First-principles data

According to PBE+D3(BJ), ordered Ta₀.₂₅Nb₀.₇₅SSe (P3m1) ((0001) in-plane biaxial strain of +1.2%) has a strain normal to the (0001) plane of -0.611 %.

According to PET-MAD-S 1.6 (machine-learned potential), Ga2AlPAs2 (I-4m2) (+1% biaxial strain in the (001) plane) has an energy relative to the unstrained cell of 1.502 meV/atom and a mean in-plane stress, positive in tension of 1.086 GPa.

At the DFT-r2SCAN level, Mg1 O3 Zn2 (P3m1) ((0001) in-plane biaxial strain of +1.5%) shows a lattice constant a of 3.302 Å, a lattice constant c of 15.24 Å, a density of 4.686 g/cm³, a mean distance to the nearest neighbour of 1.982 Å, a shortest distance from Mg to its first shell of neighbours of 1.972 Å and a longest distance from Mg to its first shell of neighbours of 1.984 Å.

According to PET-OMat-S (machine-learned potential), C1 O1 V2 (R3̄m) (under an applied pressure of 6 GPa) has a volume of 9.7 Å³/atom.